First-principles data

crystal; space group; theory; calculated electronic band gap [eV]
monoclinic NbTaO5; Pm; HSE06@PBE; 3.80